AuBrF6 in P2_1, no. 4 by r2SCAN+rVV10 => valence-band hole effective mass at an angle of 2° to c 3.7 m0, hole eff. mass (b direction) 5.1 m0, m* of holes at 2° from the normal to (100) 10 m0
Ca3CeTh2P6 in C2/m by r2SCAN+rVV10 => hole eff. mass (b direction) 0.89 m0, hole effective mass along a 0.89 m0, out-of-plane hole effective mass (⊥ ab) 1.1 m0
LiNpBr6 in R-3, no. 148 by r2SCAN+rVV10 => m_h (∥ ab) 6.1 m0
Ac3Re2O10 in C2/m, no. 12 by DFT-r2SCAN => m*_h (∥ [101]) 3.8 m0, hole eff. mass (b direction) 11 m0
SrCaCr2O8 in I-4m2, no. 119 by DFT-r2SCAN => m_h (∥ ab) 4.3 m0, hole mass parallel to the c-axis 10 m0
Ba2LaCr2TaO8 in P4/mmm by r2SCAN+U => m_h (∥ ab) 7.7 m0, hole mass parallel to the c-axis 0.78 m0
CaIrO4 in Pc by DFT-r2SCAN => hole mass parallel to the c-axis 3.5 m0, effective hole mass m_h along the reciprocal axis a* 8.2 m0, hole eff. mass (b direction) 15 m0
Ag3SCl in P21 by DFT-r2SCAN => hole effective mass along a 0.68 m0, hole eff. mass (b direction) 1.3 m0, hole mass parallel to the c-axis 2.6 m0
InSnF5 in Immm, no. 71 by DFT-r2SCAN => hole effective mass along a 0.76 m0, hole mass parallel to the c-axis 2.1 m0, hole eff. mass (b direction) 12 m0
Mn2(SO4)3 in R-3, no. 148 by r2SCAN+U => m_h (∥ ab) 30 m0, hole mass parallel to the c-axis 19 m0
C10H12AgN3O6 in P-1, no. 2 by r2SCAN+rVV10 => effective mass of holes at 2° to the b-axis 15 m0, m* of holes at 10° from the normal to (100) 40 m0
C9H12LiNO3 in P-1, no. 2 by r2SCAN+rVV10 => m_h* (11° from b*) 3.0 m0, hole effective mass at 5 degrees from the crystallographic a direction 19 m0
KCuSe in Cmcm, no. 63 by r2SCAN+rVV10 => hole mass parallel to the c-axis 0.21 m0, hole eff. mass (b direction) 6.0 m0, hole effective mass along a 14 m0
o-TmMnO3 by r2SCAN+U => hole eff. mass (b direction) 1.7 m0, hole effective mass along a 2.6 m0, hole mass parallel to the c-axis 4.8 m0
Tl2Pb(SeO4)2 in R-3m by r2SCAN+rVV10 => m_h (∥ ab) 2.5 m0, hole mass parallel to the c-axis 3.8 m0
RbV(HPO3)2 in Cmc21 by r2SCAN+U => hole eff. mass (b direction) 2.0 m0, hole effective mass along a 2.6 m0